Calculated properties

With LAK on r²SCAN geometries, we obtain for an O atom (bonded to 1 In and 3 Zn; 3.80 Å from the defect) at interstitial H (charge -1; as a hydroxyl; nearest metals Ga at 2.4 Å, In at 2.5 Å, Zn at 2.6 Å, In at 2.7 Å and Zn at 2.7 Å) in a-InGaZnO4 obtained at a quenching rate of 270 K ps⁻¹ (remark: such values missed their lab check; a learned potential made the glass; it may ionize in a larger cell; metals trap two of the electrons, and in HSE06 such forms are almost never as stable as charge +1; includes a lasting rearrangement of the glass) a C_Q (e²qQ/h) of ¹⁷O of 2.19 MHz.
With LAK on r²SCAN geometries, we obtain for an O atom (bonded to 3 In and 1 Zn at 1.97 to 2.27 Å) in amorphous mixed oxide of indium, gallium and zinc in the atomic proportions 2:1:1 (quenched structure 5, no defects) (remark: such values missed their lab check; a learned potential made the glass) a C_Q (e²qQ/h) of ¹⁷O of -2.21 MHz.